Calculated properties

Cu2O (Imma) by PBEsol -> R at 589 nm 35.81 %, refractive index at 589 nm 3.535, optical constant k at λ = 589 nm 1.210, refractive index at 193 nm 1.449, optical constant k at λ = 193 nm 1.118; vs measured: Cu2O (cuprite, Pn-3m): refractive index 2.849 (298 K, red light)
Ac2OH4 (R-3m) by DSH -> theoretical band gap Eg 3.71 eV